Calculations on CdGeBi4P2 (#187) (under an applied pressure of 3 GPa) with PBEsol (remark: doubtful) yield a density of states within about 0.2 eV of the Fermi level of 0.424 states/eV per atom.
With PBEsol, we obtain for AgPtMnGe (#216) a formation energy of -0.03 eV per atom.
Calculations on Li3Bi (lithium bismuthide) (#194) (+2.4% [11-20] uniaxial strain) with HSE06@PBE yield a computed smallest direct gap of 1.446 eV.
Calculations on Pt5Pd4Fe2Mn (#25) with SevenNet-l3i5 (machine-learned potential) yield a volume of 14.9 Å³ per atom.